DFT results

* Pt₈U (No. 139), (110) surface: r2SCAN+rVV10 surface energy 2.0 J/m²
* ScB₄ (No. 127), (001) surface: r2SCAN+rVV10 surface energy 2.3 J/m²
* GaCo₄Fe₇ (No. 2), (201̄) surface: DFT-r2SCAN surface energy 2.4 J/m²
* CsYCdSe3 (Cmcm), (011) surface: r2SCAN+rVV10 surface energy 0.5 J/m²
* Zr5N4 (I4/m), (001) surface: DFT-r2SCAN surface energy 1.6 J/m²
* Mo₃In₁₇MnO₃₆ (No. 1), (001) surface: DFT-r2SCAN surface energy 0.7 J/m²
* GaIr₂Tb₂ (No. 15), (101) surface: DFT-r2SCAN surface energy 1.3 J/m²
* PdNa₆Si₂ (No. 166), (101̄1) surface: DFT-r2SCAN surface energy 0.4 J/m²
* InSc₂N (No. 194), (101̄0) surface: r2SCAN+rVV10 surface energy 1.4 J/m²
* Tb5NiPb3 (P63/mcm), (10-12) surface, no spin: DFT-r2SCAN surface energy 1.1 J/m²
* ordered Cd₀.₈Zn₀.₂Te (No. 160), (112̄6) surface: r2SCAN+rVV10 surface energy 0.5 J/m²
* PtPd₂ (No. 164), (011̄1) surface: DFT-r2SCAN surface energy 1.6 J/m²
* YGe3 (Cmcm), (131) surface: DFT-r2SCAN surface energy 0.9 J/m²
* Zn₅Pd₄La₂ (No. 69), (011) surface: RPBE surface energy 0.9 J/m²
* Nb₂HfUC₄ (No. 10), (111) surface: DFT-r2SCAN surface energy 1.7 J/m²
* AlMn₅ (No. 10), (013) surface: DFT-r2SCAN surface energy 1.6 J/m²
* AlFe₃Sc₂ (No. 194), (101̄1) surface: DFT-r2SCAN surface energy 2.0 J/m²
* Sn₂ZrSe₄ (No. 55), (120) surface: r2SCAN+rVV10 surface energy 0.2 J/m²
* MnSr₁₆Ge₁₅O₄₈ (No. 225), (100) surface: DFT-r2SCAN surface energy 1.2 J/m²
* Cu2HfGa (P63/mmc), (11-20) surface: DFT-r2SCAN surface energy 1.9 J/m²
* CoMn₃Si₄ (No. 146), (112̄0) surface: DFT-r2SCAN surface energy 1.8 J/m²
* scheelite CrCaO₄, (213) surface, without spin polarization: DFT-r2SCAN surface energy 0.5 J/m²
* SnZrO₄ (No. 13), (010) surface: r2SCAN+rVV10 surface energy 1.6 J/m²
* wurtzite ZnS, (101̄0) surface: DFT-r2SCAN surface energy 0.5 J/m²